Within r2SCAN, CoLa$_{2}$Si$_{2}$ in C2/m, #12 is found to have an average QTAIM charge of La of 1.23 e, an average QTAIM charge of Co of -0.54 e and an average QTAIM charge of Si of -0.96 e.
Ba2Sr6PdAu in Fm-3m was studied in r2SCAN, where its average QTAIM charge of Sr equals 0.70 e.
Pu$_{2}$N$_{2}$Se in P$\bar{3}$m1, #164 was studied in r2SCAN, where its average QTAIM charge of Pu equals 2.01 e, its average QTAIM charge of N equals -1.47 e and its average QTAIM charge of Se equals -1.08 e.
Cu$_{2}$Pd$_{9}$Ni in P4/mmm, #123 was studied in r2SCAN, where its average QTAIM charge of Ni equals 0.44 e, its average QTAIM charge of Pd equals -0.12 e and its average QTAIM charge of Cu equals 0.31 e.
PdCs$_{3}$O$_{2}$ in Pnnm, #58 was studied in r2SCAN+rVV10, where its average QTAIM charge of Cs equals 0.77 e, its average QTAIM charge of Pd equals 0.08 e and its average QTAIM charge of O equals -1.19 e.
OsFe$_{2}$Cl$_{8}$ in P$\bar{1}$, #2 was studied in r2SCAN+U+rVV10, where its average QTAIM charge of Fe equals 1.35 e, its average QTAIM charge of Os equals 1.50 e and its average QTAIM charge of Cl equals -0.52 e.
Within r2SCAN, PtPd$_{4}$Ni in C2/m, #12 is found to have an average QTAIM charge of Ni of 0.50 e, an average QTAIM charge of Pd of -0.04 e and an average QTAIM charge of Pt of -0.32 e.
Within r2SCAN, Ag1 F6 Rb1 Ru1 in P312 is found to have an average QTAIM charge of Rb of 0.94 e, an average QTAIM charge of Ag of 0.82 e, an average QTAIM charge of Ru of 2.20 e and an average QTAIM charge of F of -0.66 e.
NpAgLi$_{2}$Se$_{4}$ in P2/m, #10 was studied in r2SCAN, where its average QTAIM charge of Li equals 0.90 e, its average QTAIM charge of Ag equals 0.44 e, its average QTAIM charge of Np equals 1.89 e and its average QTAIM charge of Se equals -1.03 e.
W$_{4}$BiO$_{12}$ in Fmmm, #69 was studied in r2SCAN+U, where its average QTAIM charge of Bi equals 2.04 e, its average QTAIM charge of W equals 3.02 e and its average QTAIM charge of O equals -1.18 e.
K6OBr3 in R-3c was studied in r2SCAN+rVV10, where its average QTAIM charge of K equals 0.77 e, its average QTAIM charge of O equals -1.51 e and its average QTAIM charge of Br equals -0.88 e.
Within r2SCAN, CuPt$_{6}$Co in Fm$\bar{3}$m, #225 is found to have an average QTAIM charge of Co of 0.78 e, an average QTAIM charge of Pt of -0.22 e and an average QTAIM charge of Cu of 0.51 e.
Within r2SCAN+U, CoNiAg$_{2}$F$_{7}$ in Imma, #74 is found to have an average QTAIM charge of Ag of 0.85 e, an average QTAIM charge of Ni of 1.52 e, an average QTAIM charge of Co of 1.95 e and an average QTAIM charge of F of -0.74 e.
Within r2SCAN+rVV10, C$_{16}$H$_{28}$CoN$_{2}$O$_{8}$ in P$\bar{1}$, #2 is found to have an average QTAIM charge of N of -1.08 e, an average QTAIM charge of H of 0.05 e, an average QTAIM charge of Co of 1.33 e, an average QTAIM charge of C of 0.56 e and an average QTAIM charge of O of -1.20 e.
FeMn$_{2}$O$_{4}$ in C2/c, #15 was studied in r2SCAN+U, where its average QTAIM charge of Mn equals 1.67 e, its average QTAIM charge of Fe equals 1.88 e and its average QTAIM charge of O equals -1.31 e.
Within r2SCAN+rVV10, U$_{3}$CeK$_{3}$Se$_{8}$ in R$\bar{3}$m, #166 is found to have an average QTAIM charge of K of 0.81 e, an average QTAIM charge of Ce of 1.78 e, an average QTAIM charge of U of 1.90 e and an average QTAIM charge of Se of -1.24 e.
Within r2SCAN+rVV10, C$_{20}$H$_{14}$N$_{2}$ in P$\bar{1}$, #2 is found to have an average QTAIM charge of H of 0.08 e.
TiScNa$_{2}$S$_{4}$ in P2/m, #10 was studied in r2SCAN, where its average QTAIM charge of Na equals 0.86 e, its average QTAIM charge of Sc equals 1.87 e, its average QTAIM charge of Ti equals 1.75 e and its average QTAIM charge of S equals -1.34 e.
Within r2SCAN+rVV10, C$_{15}$H$_{7}$NO$_{3}$S in P$\bar{1}$, #2 is found to have an average QTAIM charge of H of 0.11 e.
Within r2SCAN+rVV10, Tl3Cd2NpSe6 in C2/m is found to have an average QTAIM charge of Tl of 0.56 e, an average QTAIM charge of Cd of 0.88 e, an average QTAIM charge of Np of 1.87 e and an average QTAIM charge of Se of -0.88 e.